Simulation summary

When C5Si3Ta3 (Cm) is calculated with GGA-PBEsol, the mean atomic volume is 10.5 Å³/atom. We ran GGA-PBE on Sc4InN5 (I4/m) and found that its mean atomic volume is 11.8 Å³/atom.